PBEsol on HSE06 geometries gives P on Si's site next to a vacancy of C in 3C-SiC in F-43m (3C polytype, charge 0, spin 1/2, about Cs symmetry, nucleus: Si with 4 C at 1.88 to 1.89 Å, 3.05 Å from the atom with the most spin, mean of 2 alike) (remark: another electronic state than HSE06's; the isotropic part lacks core polarization) an isotropic ²⁹Si hyperfine coupling a of -3.56 MHz and an axial ²⁹Si hyperfine coupling b (A∥ = a + 2b) of -0.41 MHz.